Within transition-state theory on HSE06-D3(BJ)//r²SCAN+rVV10, the reaction OH* + imidazole → N2C3H3* + H2O on OH-terminated amorphous SiO₂ (4.1 OH nm⁻²) (1.45 nm² cell, gas at 10 Pa) (remark: r2SCAN+rVV10 missed its lab check on sticking probabilities; one patch of a glass that a learned potential made; the adsorbed and transition states count from slightly different forms of the surface; the reference surface relaxed to a lower form; the slab has a lower form) is found to have an Arrhenius parameter Ea for the rate constant from the adsorbed state at 250 °C of 2.10 eV and a log10 of the rate constant from the adsorbed state in s⁻¹ at 250 °C of -8.9.
Within transition-state theory on optB88-vdW//r²SCAN+rVV10, the reaction [C5H9O2]* + MoCl5 → Cl* + [C5H9O2]MoCl4 at a full inhibitor layer of pivalic acid (bound by tBuCOOH + NH2* → C5H9O2* + NH3; 3.4 per nm²) on a-Si₃N₄ slab terminated by NH₂ (4.3 nm⁻²) and NH (4.3 nm⁻²) (1.16 nm² cell, gas at 10 Pa) (remark: not checked against measurements; from a constrained structure, not a true saddle; its edge-sharing tetrahedra may be unusually reactive; one patch of a glass that a learned potential made; the slab has a lower form; with estimated vibrations) is found to have an Arrhenius parameter Ea for the rate constant from the adsorbed state at 400 °C of 5.65 eV, a log10 of the rate constant from the adsorbed state in s⁻¹ at 400 °C of -31.6 and a log10 of the reactive uptake coefficient at 400 °C of -44.1.
Within transition-state theory on r²SCAN+rVV10, the reaction Mo(PhEt)2 → C16H19Mo* + H* (by C-H scission, on the surface's metal atoms; Mo(PhEt)2 = bis(ethylbenzene)molybdenum) at a full inhibitor layer of acetylacetone (enol) (bound by Hacac → C5H7O2* + ½ H2; 3.4 per nm²), less one molecule per cell, on bare TiN(100) surface (1.78 nm² cell, gas at 10 Pa) (remark: not checked against measurements; its electronic state is in doubt; with estimated vibrations) is found to have an Arrhenius parameter Ea for the rate constant from the adsorbed state at 250 °C of 1.86 eV, a log10 of the first-order pre-exponential factor for reaction of the adsorbed species in s⁻¹ at 250 °C of 12.8, a log10 of the rate constant from the adsorbed state in s⁻¹ at 250 °C of -5.1 and a log10 of the reactive uptake coefficient at 250 °C of -17.5.
The reaction Si(nPr)(OMe)3 → C6H15O3Si* + H* (by C-H scission; Si(nPr)(OMe)3 = trimethoxy(propyl)silane) on bare Ru(0001) surface (1.01 nm² cell, gas at 10 Pa) was studied in transition-state theory on rev-vdW-DF2//r²SCAN+rVV10 (remark: this method missed its lab check on sticking probabilities; with estimated vibrations), where its Arrhenius parameter Ea for the rate constant from the adsorbed state at 250 °C equals 0.37 eV, its log10 of the rate constant from the adsorbed state in s⁻¹ at 250 °C equals 7.4, its log10 of the rate constant of the reverse reaction in s⁻¹ at 250 °C equals 3.7 and its log10 of the reactive uptake coefficient at 250 °C equals -0.2.
The reaction Ru(tmm)(CO)3 → Ru(tmm)(CO)2* + CO* (Ru(tmm)(CO)3 = tricarbonyl(trimethylenemethane)ruthenium) at a full inhibitor layer of pivalic acid (bound by tBuCOOH → C5H9O2* + ½ H2; 3.4 per nm²) on bare Cu(111) surface (1.48 nm² cell, gas at 10 Pa) was studied in transition-state theory on rev-vdW-DF2//r²SCAN+rVV10 (remark: not checked against measurements; an unconfirmed saddle; the inhibitors move aside, over an unknown barrier; with estimated vibrations), where its Arrhenius parameter Ea for the rate constant from the adsorbed state at 250 °C equals 2.68 eV, its log10 of the rate constant from the adsorbed state in s⁻¹ at 250 °C equals -12.7, its log10 of the rate constant of the reverse reaction in s⁻¹ at 250 °C equals 2.9 and its log10 of forward reaction events per site per second at 250 °C, disregarding the reverse reaction equals -23.4.
Within transition-state theory on rev-vdW-DF2//r²SCAN+rVV10, the reaction C3H9OSi* + H2O → C3H10OSi + OH* at a full inhibitor layer of chlorotrimethylsilane (bound by SiMe3Cl + H* → SiC3H9* + HCl; 2.5 per nm²) on amorphous HfO2 with 6.7 OH per nm² (1.19 nm² cell, gas at 10 Pa) (remark: r2SCAN+rVV10 missed its lab check on layers' densities and losses; one patch of a glass that a learned potential made) is found to have an Arrhenius parameter Ea for the rate constant from the adsorbed state at 250 °C of 0.88 eV, a log10 of the rate constant from the adsorbed state in s⁻¹ at 250 °C of 3.9, a log10 of the rate constant of the reverse reaction in s⁻¹ at 250 °C of 9.0, an Ea,des of the gaseous product at 250 °C (Arrhenius) of 0.51 eV, a decadic logarithm of the rate constant for release of the gaseous product from the surface in s⁻¹ at 250 °C of 12.2 and a log10 of the reactive uptake coefficient at 250 °C of -5.4.
Within transition-state theory on r²SCAN+rVV10, the reaction HfCl4 → HfCl3* + Cl* at a full inhibitor layer of CF3COOH (bound by CF3COOH → C2OF3* + O* + ½ H2; 3.4 per nm²) on bare W(110) surface (1.48 nm² cell, gas at 10 Pa) (remark: not checked against measurements; from a constrained structure, not a true saddle; with estimated vibrations) is found to have an Arrhenius parameter Ea for the rate constant from the adsorbed state at 250 °C of 0.05 eV, a log10 of the first-order pre-exponential factor for reaction of the adsorbed species in s⁻¹ at 250 °C of 13.1, a log10 of the rate constant from the adsorbed state in s⁻¹ at 250 °C of 12.6, a log10 of the rate constant of the reverse reaction in s⁻¹ at 250 °C of 6.8 and a log10 of forward reaction events per site per second at 250 °C, disregarding the reverse reaction of 4.1.
Within transition-state theory on ωB97M-V//r²SCAN+rVV10, the reaction N-H* + SiMe2(NMe2)2 → N-SiMe2(NMe2)* + HNMe2 (SiMe2(NMe2)2 = bis(dimethylamino)dimethylsilane) on AlN(0001), with NH2 on three in four of the top Al atoms and NH3 on the rest (1.00 nm² cell, gas at 10 Pa) (remark: r2SCAN+rVV10 missed its lab check on sticking probabilities; the polar slab has an unscreened field) is found to have an Arrhenius parameter Ea for the rate constant from the adsorbed state at 250 °C of 2.57 eV, a log10 of the rate constant from the adsorbed state in s⁻¹ at 250 °C of -15.8 and a log10 of the reactive uptake coefficient at 250 °C of -28.0.
Within transition-state theory on optB88-vdW//r²SCAN+rVV10, the reaction O-H* + SiMe2(C2H4CF3)(NMe2) → O-SiMe2(C2H4CF3)* + HNMe2 (SiMe2(C2H4CF3)(NMe2) = (dimethylamino)dimethyl(3,3,3-trifluoropropyl)silane) on OH-terminated amorphous Al₂O₃ (7.2 OH nm⁻²) (1.11 nm² cell, gas at 10 Pa) (remark: r2SCAN+rVV10 missed its lab check on sticking probabilities; a higher saddle may lie on the way; one patch of a glass that a learned potential made; the saddle covers only part of the step; the slab has a lower form) is found to have an Arrhenius parameter Ea for the rate constant from the adsorbed state at 250 °C of 0.80 eV, a log10 of the rate constant from the adsorbed state in s⁻¹ at 250 °C of 3.7, a log10 of the rate constant of the reverse reaction in s⁻¹ at 250 °C of 12.7 and a log10 of the reactive uptake coefficient at 250 °C of -3.6.
Within transition-state theory on optB88-vdW//r²SCAN+rVV10, the reaction Hf(OtBu)4 → C16H35HfO4* + H* (by C-H scission; Hf(OtBu)4 = tetrakis(tert-butoxo)hafnium) on bare Mo(110) surface (1.54 nm² cell, gas at 10 Pa) (remark: r2SCAN+rVV10 missed its lab check on sticking probabilities; with estimated vibrations) is found to have an Arrhenius parameter Ea for the rate constant from the adsorbed state at 250 °C of 0.69 eV, a log10 of the rate constant from the adsorbed state in s⁻¹ at 250 °C of 6.9, a log10 of the rate constant of the reverse reaction in s⁻¹ at 250 °C of 3.5 and a log10 of the reactive uptake coefficient at 250 °C of 0.0.
Within transition-state theory on optB88-vdW//r²SCAN+rVV10, the reaction C2H3O2* + H2 → AcOH + H* at a full inhibitor layer of acetic acid (bound by AcOH + OH* → C2H3O2* + H2O; 3.9 per nm²) on amorphous Ta2O5 with 4.7 OH per nm² (1.27 nm² cell, gas at 10 Pa) (remark: r2SCAN+rVV10 missed its lab check on layers' densities and losses; one patch of a glass that a learned potential made; the reference surface relaxed to a lower form; the slab has a lower form) is found to have an Arrhenius parameter Ea for the rate constant from the adsorbed state at 250 °C of 0.90 eV, a log10 of the rate constant from the adsorbed state in s⁻¹ at 250 °C of 1.1, an Ea,des of the gaseous product at 250 °C (Arrhenius) of 1.13 eV, a decadic logarithm of the rate constant for release of the gaseous product from the surface in s⁻¹ at 250 °C of 7.0 and a log10 of the reactive uptake coefficient at 250 °C of -17.8.